Calculated properties

MgCd2Cl6 (space group C2/m, monoclinic), two-dimensional structure, 1 layer / HSE06+D3 / conduction band minimum below the vacuum level: 3.30 eV